Computed values

formula & symmetry & system & theory & remark & result \\
\hline
tetragonal Ir$_2$Au & I4/mmm & lattice fixed to that of Ir$_2$Pt & r²SCAN & - & mean distance to the closest neighbouring atom 2.644 angstrom; ⟨d⟩ from the Au site to its 12 NNs 2.794 angstrom \\
D019 WCo$_3$ & - & -3% (0001) biaxial strain, out-of-plane dimension fixed & r²SCAN & - & mean distance to the closest neighbouring atom 2.403 angstrom; shortest W–neighbor distance in the first coordination shell 2.451 angstrom; longest W–neighbour distance in the first coordination sphere 2.516 angstrom \\
monoclinic Sr$_2$Sc$_3$InO$_8$ & Cm & +2.25% (100) biaxial strain, out-of-plane dimension fixed & HSE & - & mean distance to the closest neighbouring atom 2.180 angstrom; shortest O–neighbor distance in the first coordination shell 2.062 angstrom; longest O–neighbour distance in the first coordination sphere 2.337 angstrom \\
rhombohedral Pb$_2$Si$_3$ & R$\bar{3}$m & lattice fixed to that of Sn$_2$Si$_3$ & r²SCAN & - & mean distance to the closest neighbouring atom 2.473 angstrom; ⟨d⟩ from the Pb site to its 4 NNs 2.624 angstrom \\
BeF2 & I-42d & - & HSE & doubtful: two programs disagree under PBEsol & mean distance to the closest neighbouring atom 1.547 angstrom; mean bond length at the F site for 2-fold coordination 1.547 angstrom \\
orthorhombic BaSrCo$_2$Ga$_2$Sn$_4$ & Amm2 & lattice fixed to that of BaSrPt$_2$Ga$_2$Sn$_4$ & r²SCAN & - & mean distance to the closest neighbouring atom 2.648 angstrom; ⟨d⟩ from the Co site to its 5 NNs 2.535 angstrom \\
monoclinic CsVS$_2$ & C2/c & uniaxial ε_[010] = -3%, ε$_⊥$ = 0 & GGA-PBEsol & - & mean distance to the closest neighbouring atom 2.540 angstrom; shortest S–neighbor distance in the first coordination shell 2.219 angstrom; longest S–neighbour distance in the first coordination sphere 2.221 angstrom \\
cubic LiYPdPb & F$\bar{4}$3m & lattice fixed to that of LiYPdSn & r²SCAN & - & mean distance to the closest neighbouring atom 2.908 angstrom; ⟨d⟩ from the Pb site to its 8 NNs 2.908 angstrom \\